First-principles data

Within hybrid DFT (HSE06), Co1 Ni1 O2 (space group R-3m, #166) (+1.2% biaxial strain in the (0001) plane) (remark: without LO-TO splitting) is found to have a top zone-centre optical mode of 780 1/cm.
Within mBEEF, La3 O1 Sc1 (space group Pm-3m, #221) is found to have a DOS within ~0.2 eV of E_F of 0.925 states/eV per atom.
VNbC (space group R3m) was studied in DFT (LDA), where its DOS within ~0.2 eV of E_F equals 0.867 states/eV per atom and its mean Fermi speed equals 2.645 10⁵ m/s.
Within DFT-PBEsol, Al1 As4 B3 (space group R3m, #160) (at 8 GPa) is found to have a minimum optical phonon frequency ω_min at the Γ point (imaginary modes negative) of 56.83 1/cm.
Within DFT (r2SCAN), CsKBr2 (space group Fm-3m) is found to have a calculated minimum direct band gap of 4.975 eV.
SrCa2PbTe2Se2 (space group P2/m) was studied in DFT-PBEsol, where its orientationally averaged effective hole mass (harmonic average) equals 0.472 m_0, its G_VRH equals 25.67 GPa, its E_VRH equals 64.51 GPa, its largest normal-mode wavenumber at the simulation cell's Brillouin-zone center equals 223.8 1/cm, its mixing enthalpy with respect to P2/m SrCa₂PbTe₄ and P2/m SrCa₂PbSe₄ equals 50.89 meV/atom and its Poisson's ratio ν_H in the Hill approximation equals 0.256.
Pb2SnS3 (space group P21/m) was studied in hybrid DFT (HSE06), where its calculated minimum direct band gap equals 0.253 eV.
HfZrTa4 (space group F-43m) was studied in BEEF-vdW, where its atomic volume equals 20.3 Å³ per atom.